Calculated properties

At the GFN1-xTB (tight binding) level, 3C-SiC in F-43m shows a structural energy difference relative to the P3m1 form of -456.4 meV atom⁻¹.